DFT results

At the r²SCAN level, RhSBr [F-43m, no. 216] shows a mean atomic volume of 23 Å³ per atom.

At the r²SCAN level, Ag2Au3Zn2 [Immm, no. 71] shows a mean atomic volume of 17 Å³ per atom.

According to r²SCAN, LaAuZn2Ga [Imm2] has a mean atomic volume of 20 Å³ per atom.

At the r²SCAN level, Ti4GaPN2 [P-6m2] shows a mean atomic volume of 13 Å³ per atom.

According to r2SCAN+U, Sr5Np5O19 [P1, no. 1] has a mean atomic volume of 15 Å³ per atom.

According to r2SCAN+rVV10, Rb3Hg2Cl7 [I4/mmm] has a mean atomic volume of 30 Å³ per atom.

According to r²SCAN, La5Si3N9 [Cmce, no. 64] has a mean atomic volume of 14 Å³ per atom.

At the r²SCAN level, Li4Ag3CaF12 [Im-3, no. 204] shows a mean atomic volume of 11 Å³ per atom.

According to r2SCAN+rVV10, FrAu3S2 [P-3m1, no. 164] has a mean atomic volume of 28 Å³ per atom.

At the r2SCAN+U level, Tl2NiFeF6 [I4/mmm] shows a mean atomic volume of 14 Å³ per atom.

At the r2SCAN+U level, Mg14ZnVO16 [Pmmm, no. 47] shows a mean atomic volume of 9 Å³ per atom.

According to r²SCAN, Zr5Co2In4 [Pbam] has a mean atomic volume of 20 Å³ per atom.

At the r²SCAN level, Li2TlPuO6 [R3, no. 146] shows a mean atomic volume of 12 Å³ per atom.

At the r²SCAN level, Mg16PtZn12 [Cm, no. 8] shows a mean atomic volume of 18 Å³ per atom.

According to r²SCAN, ZrH2Po [R3m] has a mean atomic volume of 15 Å³ per atom.

According to r2SCAN+U, Cs4Pu3O10 [P-1, no. 2] has a mean atomic volume of 19 Å³ per atom.